Simulation summary

Crystal & Space group & Case & Method & Remark & Result \\
\hline
HfZrNbN$_3$ & Imm2, No. 44 & (010)-oriented surface, 4.5 Å film & LDA & - & density of states N(E) averaged over approximately E$_F$ ± 0.2 eV 0.458 states/eV per atom \\
Li7Pb2 & Cmmm & neutral Li vacancy (site 1 of 6), 36-atom cell & r2SCAN & - & avg. 1NN radial relaxation around the defect (+ outward, − inward) -0.203 Å; maximum host-atom displacement 0.344 Å \\
TiRuIrAl & P4mm & - & r2SCAN & - & bulk modulus K 239 GPa \\
CuCrS2 & R3m & neutral H interstitial, 28-atom cell, from the pure elements & MACE-MPA-0 (machine-learned potential) & - & ΔE$_f$ 0.72 eV \\
Cd$_2$ZnTe$_3$ & I-4m2, No. 119 & copper at the zinc position (Cu$_{\mathrm{Zn}}$), 1 in 5 & PBEsol & - & lattice constant a 4.466 Å; cell length c 19.09 Å; average distance from the dopant site to its 4 nearest neighbors 2.571 Å; volumetric strain based on volume per atom -1.078 % \\
zirconium silicon sulfide & P4/nmm, No. 129 & (100)-oriented surface, 5.3 Å film & LDA & - & surface formation energy 2.07 J/m^2 \\
thortveitite (Sc2Si2O7) & C2/m & Al substituting for Si, 1 in 6 & PBE & - & lattice constant a 6.443 Å; lattice constant b 8.714 Å; cell length c 4.825 Å; average distance from the dopant site to its 4 nearest neighbors 1.777 Å; volumetric strain based on volume per atom 1.458 % \\
Ga$_2$NP & P3m1, No. 156 & neutral nitrogen vacancy (V$_{\mathrm{N}}$) (site 1 of 3), 36-atom cell & PBEsol & doubtful & total spin magnetic moment of the cell 0.249 Bohr magnetons; maximum local spin moment 0.026 Bohr magnetons \\
TeSe & P2, No. 3 & - & PBEsol+D4 & doubtful: it relaxed to a cell whose proportions differ from the given one's by over 8% & calculated HOMO-LUMO energy gap ΔE$_{HL}$ 0.020 eV \\
HfZrTiN$_3$ & C2, No. 5 & carbon at the nitrogen position (C$_{\mathrm{N}}$) (site 3 of 3), 1 in 15 & r2SCAN & - & lattice constant a 5.484 Å; lattice constant b 9.485 Å; cell length c 3.163 Å; average distance from the dopant site to its 6 nearest neighbors 2.211 Å; volumetric strain based on volume per atom 0.557 % \\
Mg5ZnO6 & C2/m & - & r2SCAN+D3(BJ) & - & calculated E$_{gap}$ 4.12 eV \\
CoNiBr$_4$ & C2/m, No. 12 & sheet, 2 layers & rev-vdW-DF2 & - & maximum local spin moment 2.366 Bohr magnetons \\